When the reaction [C4H10O3P]H* + MoCl5 → [C4H10O3P]MoCl4* + HCl at a full inhibitor layer of butylphosphonic acid (bound by BuPO3H2 + OH* → PC4H10O3* + H2O; 3.3 per nm²) on amorphous HfO2 with 6.7 OH/nm² (cell footprint 1.19 nm²) is calculated with rev-vdW-DF2//r2SCAN+rVV10 (remark: not checked against measurements; an unconfirmed saddle; one patch of a glass that a learned potential made), the energy of the transition state with respect to the separated reactants is 0.37 eV and the ΔE‡ (from the adsorbed state) is 0.89 eV. We ran transition-state theory on r2SCAN-D4//PBE0-D3(BJ) on the gas-phase reaction GeMe3(NHEt) → GeHMe3 + HN=CHMe (remark: not checked against measurements) and found that its log10 k_uni (s⁻¹) in the high-pressure limit at 200 °C is -19.0, its log10 k_uni (s⁻¹) in the high-pressure limit at 300 °C is -13.4 and its log10 k_uni (s⁻¹) in the high-pressure limit at 400 °C is -9.4. When a near-interface Ge vacancy in a pseudomorphic Si0.75Ge0.25/Si(001) heterostructure (4.9 Å from interface 1 on the Si0.75Ge0.25 side, at a site with 1 Ge and 3 Si nearest neighbours) is calculated with hybrid DFT (HSE06) (remark: one site in one model; this method missed its lab check), the Fermi contact coupling of 29Si at the atom carrying the most spin, charge state -1 is -384.7 MHz. When a freestanding 1.35-nm-thick (11-20)-oriented thin film of hexagonal ruthenium (Ru) (P63/mmc, hexagonal) (conduction along [1-100] at 300 K, 10 atomic planes thick) is calculated with RPBE on rescaled r2SCAN geometries (remark: not checked against measurements; functionals differ widely on its moments), the G_ball/W (ΔEF = -0.2 eV) is 11.4 G₀/nm, the G_ball/W (ΔEF = -0.1 eV) is 12.9 G₀/nm, the G_ball/W (ΔEF = +0.1 eV) is 14.9 G₀/nm and the G_ball/W (ΔEF = +0.2 eV) is 14.8 G₀/nm.